DFT results

* ordered Mg0.75Zn0.25Se (P-43m): PBEsol n_e − n_o 0.000
* alpha-CsCl, at 4.5 GPa: PBEsol n_e − n_o 0.000
* ordered Cs0.25Rb0.75F (Pm-3m): PBEsol n_e − n_o 0.000
* rock-salt BaS, at 1.5 GPa: PBEsol n_e − n_o 0.000
* Pb3SrF8 (Pm-3m): PBEsol n_e − n_o 0.000
* ordered Li2Se0.25S0.75 (Pm-3m): PBEsol n_e − n_o 0.000
* BeTe (F-43m), +1.5% biaxial strain in the (001) plane: PBEsol n_e − n_o -0.034
* WMoPb2O8 (I-4): PBEsol n_e − n_o -0.089
* ordered K2Te0.75Se0.25 (Pm-3m): PBEsol n_e − n_o 0.000